Calculated properties

Bi2InPSe3 (P3m1)
functional: r2SCAN with spin-orbit coupling
single-axis share of the spin texture at the conduction band minimum in r²SCAN: 50 %
spin splitting at the bottom of the conduction band with the r2SCAN meta-GGA: 294 meV
r2SCAN spin splitting at the valence band maximum: 141 meV
α$_{R}$ (CBM, r2SCAN): 2.68 eV Å
r2SCAN VBM valley splitting: 0.000 meV

Hg$_{3}$In$_{2}$Se$_{6}$ (C2, monoclinic)
functional: r2SCAN with spin-orbit coupling
single-axis share of the spin texture at the conduction band minimum in r²SCAN: 72 %
spin splitting at the bottom of the conduction band with the r2SCAN meta-GGA: 1 meV
r²SCAN VB-edge uniaxial spin fraction: 74 %
r2SCAN spin splitting at the valence band maximum: 0.000 meV
energy separation between the valence-band maximum and the split-off band in r2SCAN: 0.315 eV